Calculated properties

Calculations on Rb₂K₂OCl₂ [I4/mmm, No. 139] with r2SCAN with spin–orbit coupling yield a spin-splitting energy ΔE (VB) of 0.00 meV, a spin-splitting coefficient αVB of 0.00 eV Å, a spin splitting ΔCB of 0.00 meV and a linear spin-splitting coefficient of the conduction band of 0.00 eV Å.
Calculations on Pd₆SnTe₂ [I4mm, No. 107] with r2SCAN meta-GGA yield a palladium 4d density of states at the Fermi energy per eV per palladium atom of 0.30, a tin 5s density of states at the Fermi energy per eV per tin atom of 0.028, a tin 5p density of states at the Fermi energy per eV per tin atom of 0.33, a tellurium 5s density of states at the Fermi energy per eV per tellurium atom of 0.022 and a tellurium 5p density of states at the Fermi energy per eV per tellurium atom of 0.58.